Simulation summary

[r2SCAN] hexagonal MgMnAl9 (space group #194): magnetisation = 0.12 T, spin polarisation at Fermi level = -41 %
[r2SCAN] tetragonal Ca2Ni3PtSn4 (space group #115): states at Fermi level with spin-orbit coupling = 0.49 per eV per atom
[r2SCAN] orthorhombic SrRu2Ga3 (space group #63): quadrupole coupling size (Ru) = 113 MHz, highest NQR line (Ru) = 33.8 MHz
[r2SCAN] orthorhombic CsSnF3 (space group #62): field gradient Vzz (Cs) = -4.91 ×10²¹ V/m², field gradient's asymmetry (Cs) = 0.42, quadrupole coupling size (Cs) = 0.407 MHz, highest NQR line (Cs) = 0.086 MHz, field gradient Vzz (Sn) = -27.3 ×10²¹ V/m², field gradient's asymmetry (Sn) = 0.20